{"compound": "clean (1-102)-oriented α-Al2O3 surface", "system": "surface Al atom (bonded to 5 O; 0.4 Å below the surface's top heavy atom; one of 10 alike)", "method": "r2SCAN ΔSCF on r2SCAN+rVV10 geometries", "Al 2p3/2 CLS relative to the substrate component [eV]": 0.37, "ΔBE_initial(Al 2p3/2) vs. substrate peak [eV]": 0.13, "final-state contribution to the Al 2p3/2 core-level shift relative to the substrate peak [eV]": 0.24}
{"compound": "SiO2 (amorphous, dried, strained and exposed Si, free OH: 1.4/nm²)", "system": "Al atom (in C5H13AlO; bonded to 2 C and O, and to O of the surface) of reacted AlMe2(OiPr) (inserted into a surface Si-O bond), at a coverage of 0.69/nm²", "method": "r2SCAN ΔSCF on r2SCAN+rVV10 geometries", "remark": "not checked against measurements; one small patch, and a learned potential made the glass; the surface is metastable, as it has a lower form; other products may be lower", "Al 2p3/2 core-level shift relative to Al bonded to O and 2 C in gas-phase AlMe2(OiPr) [eV]": -0.38, "initial-state part of the Al 2p3/2 shift (relative to Al bonded to O and 2 C in gaseous AlMe2(OiPr)) [eV]": 0.43, "final-state (screening) part of the Al 2p3/2 shift (relative to Al bonded to O and 2 C in gaseous AlMe2(OiPr)) [eV]": -0.81}
{"compound": "clean RuAl(110) surface", "system": "Al atom (bonded to H and N, and to 2 Ru of the surface) of intact adsorbed AlH3(NMe3), at a coverage of 1.00/nm²", "method": "RPBE ΔSCF on r2SCAN+rVV10 geometries", "remark": "its lab check passed, but had no case like this; partly dissociated, with a bond stretched by over 18%", "Al 2p3/2 CLS relative to the substrate component [eV]": 1.11}
{"compound": "bare NiAl(110)", "system": "surface Al atom (bonded to 6 Ni and 4 Al, and to N of the adsorbate; level with the adsorbate-free surface's top heavy atom) beside intact adsorbed Co(CO)3(NO), coverage 1.08 per nm²", "method": "RPBE ΔSCF on r2SCAN+rVV10 geometries", "remark": "its lab check passed, but had no case like this", "Al 2p3/2 CLS relative to the substrate component [eV]": 0.00}
{"compound": "F/AlN(0001) at θ = 0.75 F per surface Al", "system": "surface Al atom (bonded to 3 N, and to Cl of the adsorbate; 1.8 Å below the adsorbate-free surface's top heavy atom) beside reacted SiCl4 (split into Cl3Si (on F) and Cl (on Al)), at a coverage of 1.00/nm²", "method": "PBEsol ΔSCF on r2SCAN+rVV10 geometries", "remark": "its lab check passed, but had no case like this; the slab has an unscreened polarization field; the slab's own field lowers the top's lines by roughly 0.55 eV against the substrate's; other products may be lower", "Al 2p3/2 CLS relative to the substrate component [eV]": 0.55}